Calculated properties

crystal, space group, system, method, result, experiment
Mg2PI, #166, -, GLLB-SC, directionally averaged hole effective mass (harmonic mean) 0.444 mₑ, -
magnesium oxide, #225, +1.5% shear strain between [001] and [110], DFT-PBEsol, directionally averaged hole effective mass (harmonic mean) 0.896 mₑ; Voigt–Reuss–Hill shear modulus 124.8 GPa; Hill Young's modulus EH 296.1 GPa; elastic strain energy 0.944 meV atom⁻¹; τ_shear 2.163 GPa, "unstrained MgO (Fm-3m): shear modulus 132 GPa (ceramic, 298 K, extrapolated to zero porosity); unstrained MgO (NaCl type, Fm-3m): Young's modulus 310 GPa (polycrystal)"